baddeleyite-type HfO₂, La incorporated on the Hf sublattice next to interstitial H, in its lowest form at each charge | DD-r²SCAN (remark: the supercell may bias an open shell's anisotropy; not checked against measurements) | dE_f/dε_∥ ((001) biaxial strain, tension positive, charge state +1, EF = E_VBM): -262 meV/% | dE_f/dε (uniaxial stress ∥ [100], tensile ε > 0, q = +1, EF = E_VBM): -15 meV/%
sapphire (Al₂O₃), Mg incorporated on the Al sublattice next to N incorporated on the O sublattice, in its lowest form at each charge | HSE06 (remark: the supercell may bias an open shell's anisotropy; not checked against measurements) | dE_f/dε_∥ ((001) biaxial strain, tension positive, charge state -1, EF = E_VBM): -276 meV/% | strain sensitivity of the defect formation energy under [100] uniaxial tensile stress, signed minimum over orientations (q = -1, Fermi level at VBM): -107 meV/% | max. dE_f/dε over orientations (uniaxial stress ∥ [100], tensile ε > 0, q = -1, EF = E_VBM): -87 meV/%